First-principles data

(010)-oriented Sr$_{2}$N$_{2}$F surface (C2/c), film thickness 8.4 Å by r2SCAN -> mean NN distance 2.001 Å, film thickness measured between the outermost atomic centers 7.030 Å, closest atom–atom distance 1.256 Å
(11$\bar{2}$0)-oriented BaAgSi surface (P6$_{3}$/mmc), film thickness 4.4 Å by r2SCAN -> mean NN distance 2.727 Å, film thickness measured between the outermost atomic centers 2.385 Å, closest atom–atom distance 2.375 Å
(110)-oriented TaRhCoZn surface (F$\bar{4}$3m), film thickness 6.4 Å by PBEsol -> mean NN distance 2.513 Å, film thickness measured between the outermost atomic centers 4.671 Å, closest atom–atom distance 2.462 Å
V4W5 (C2/m), (010) surface, 4.3 Å film by r2SCAN -> mean NN distance 2.508 Å, film thickness measured between the outermost atomic centers 2.029 Å, closest atom–atom distance 2.506 Å
Zr6In2N (Fm-3m), (111) surface, 10.3 Å film by r2SCAN -> mean NN distance 2.444 Å, film thickness measured between the outermost atomic centers 8.100 Å, closest atom–atom distance 2.203 Å
Sc$_{3}$Ta$_{2}$NbC$_{6}$, thin film exposing the (010) face, ~14 Å thick ({11-20} of the parent hexagonal lattice), outermost Sc replaced by Y by PBEsol -> mean NN distance 2.179 Å, vertical distance between the top and bottom atoms 13.16 Å, first-neighbor distance from a substitutional site to the film's host atoms 2.431 Å
In$_{2}$SiS$_{2}$Se (P$\bar{1}$), freestanding sheet, 2L by r²SCAN+rVV10 -> mean NN distance 2.392 Å, vertical distance between the top and bottom atoms 10.19 Å, mean spacing of neighbouring layers 5.915 Å
(100)-oriented CrIr$_{2}$Rh surface (I4/mmm), film thickness 3.8 Å by PBEsol -> mean NN distance 2.443 Å, film thickness measured between the outermost atomic centers 2.344 Å, closest atom–atom distance 2.430 Å